First-principles data

When Zr6C2N [#12] (spin-orbit: if heavy) is calculated with linear response in r²SCAN, the electron-phonon coupling λ is 0.61.

When Rb5AsS4Br2 [Amm2] is calculated with r²SCAN with independent particles and HSE06's gap, where absorption reaches 1 per μm (remark: 0.37 eV above the gap), the photon energy at which absorption reaches 1 per μm is 3.81 eV.

We ran r²SCAN with independent particles and HSEsol's gap on Ba2CdAsP [#36] (gap: own, wavelength: 589, thickness: 500) and found that its spread of the onset of absorption between polarisations is 0.17 eV, its absorption coefficient at 589 nm is 8.92 per μm, its limiting solar efficiency of a film 500 nm thick is 25.0 % and its electronic permittivity by independent particles is 9.22.

When NdCd6 [P4/mmm] is calculated with r²SCAN, with independent particles, the film's extinction coefficient k at 193 nm is 1.71 and the film's refractive index n at 193 nm is 0.44.

When Cs2SnF6 (cesium hexafluorostannate) [#164] is calculated with phonons at Γ and the response to a field (r²SCAN), the static permittivity, as AMSET was given it is 6.3 and the polar phonon's effective energy is 24 meV.

We ran HSE06 with independent particles on AgZrF6 [#2] (wavelength: 193) and found that its absorption coefficient at 193 nm on HSE06's bands is 27.43 per μm, its electronic permittivity by independent particles on HSE06's bands is 2.37 and its Abbe number on HSE06's bands is 27.0.

Experiment gives AlSb (F-43m) a refractive index of 3.5 (at the band-gap energy). When AlSb (aluminum antimonide) is calculated with HSEsol, of the electrons alone, at long wavelengths, the birefringence is 0.000 and the refractive index is 3.159.

When CaYZn10 [#47] is calculated with r²SCAN, Reuss's bound at 300 K, the Reuss bulk modulus at 300 K by r2SCAN is 74.9 GPa.

When Tb3Ni4Si4 [#71] is calculated with r2SCAN meta-GGA, the energy of formation is -0.9 eV per atom.

When MgWIr2 [#123] (gap: HSE06, wavelength: 365, period: 100, width: 30, height: 150) is calculated with an index that was given by hand (remark: with an index that was given by hand), the wire-grid extinction ratio at 365 nm is 29.1 dB, the wire-grid transmittance at 365 nm is 66 %, the film's refractive index n at 365 nm is 2.43 and the film's extinction coefficient k at 365 nm is 2.67.

We ran r²SCAN with independent particles and r²SCAN's gap, at long wavelengths on Cs4HfO4 [#14] (gap: own, wavelength: 532, thickness: 500) and found that its long-wave refractive index by independent particles is 1.81 and its long-wave birefringence by independent particles is 0.020.

We ran HSE06 hybrid DFT on Ca3Ga3TaSi2O14 [P321] and found that its theoretical band gap is 5.9 eV.

We ran r²SCAN+U on CrGeO4 [#12] and found that its bulk modulus is 240 GPa.

We ran r2SCAN meta-GGA on YPd2O4 [#88] and found that its volume is 12 Å³ per atom.

When a (001) slab of AlVO4 (aluminum vanadate) [#2] is calculated with r2SCAN meta-GGA, the surface energy is 0.7 J/m².

When a (0001) slab of La6TcO12 [#148] is calculated with r2SCAN meta-GGA, the surface energy is 0.7 J/m².

We ran Boltzmann equation in PET-OMat, on a structure that the potential relaxed and DFT didn't on Gd2ReO5 [P4/n] (temperature: 300) and found that its mean width of the phonons, as a share of their frequency, at 300 K by the Boltzmann equation in a learned potential is 3.39 %, its share of the lattice thermal conductivity that is tunnelling between modes at 300 K by the Boltzmann equation in a learned potential is 21.37 %, its share of the heat-carrying phonons' scattering that is by four-phonon collisions at 300 K by the Boltzmann equation in a learned potential is 7.9 % and its free path beyond which half of the heat is carried at 300 K by the Boltzmann equation in a learned potential is 15.2 nm.

When Ti3B4 [#71] is calculated with r2SCAN meta-GGA, the energy of formation is -1.0 eV per atom.

We ran r²SCAN, with independent particles on MgZrBi [P4/nmm] and found that its film's extinction coefficient k at 193 nm is 2.39, its film's refractive index n at 193 nm is 0.93 and its thickness for an optical density of 3 at 193 nm is 47 nm.

We ran r²SCAN+rVV10 on a (201) slab of RbC3O3 (rubidium rhodizonate) [#12] and found that its ionization potential is 5.0 eV.

When Ca4Au5Ge3 [#187] is calculated with r²SCAN, for the best-conducting or the mean polarisation (remark: above a zero of ε1 at 2.29 eV that is too damped to count), the energy of the lowest plasmon for the best-conducting or the mean polarisation is 11.48 eV.

When Bi2GeS4 [R3m] is calculated with HSE06 hybrid DFT, the theoretical least direct gap is 0.65 eV.

We ran r²SCANh on Tl2HgSiSe4 [I-42m] and found that its theoretical band gap is 1.6 eV.

We ran r2SCAN meta-GGA on α'-strontium orthosilicate [#62] and found that its net moment is 0.0 μB per atom.